At the DFT (r2SCAN) level, FrNa₂AsS₄ in I4̄2m, no. 121 (ε_biax = +2.25% in the (100) plane) (remark: without LO-TO splitting) shows a highest phonon wavenumber at q = 0 (without LO–TO splitting) of 399 cm-1.

According to r2SCAN+rVV10+SOC, Ca3SeTe2 in Immm has an average volume per atom of 29.9 A^3/atom.

According to AM05+U, Zn₆S₃Se₂Te in P31m, no. 157 has a CBM effective mass of 0.16 m_0.

At the DFT (LDA) level, CsK₂I₃ in P3̄m1, no. 164 shows a bulk modulus K of 15 GPa.